Calculated properties

Cu5Zn6 (space group Immm); vdW-DF3-opt1; mean density of states in a window of roughly ±0.4 eV centred on E$_F$ 0.269 states/eV per atom
MgLa$_2$MoO$_6$ (space group C2/m, no. 12), Au-on-Mg substitution, 1 of 4 replaced; BEEF-vdW; mean density of states in a window of roughly ±0.4 eV centred on E$_F$ 0.290 states/eV per atom; spin polarization near E$_F$ 94.77 %; total spin magnetic moment of the cell 7 Bohr magnetons; largest on-site spin moment 1.385 Bohr magnetons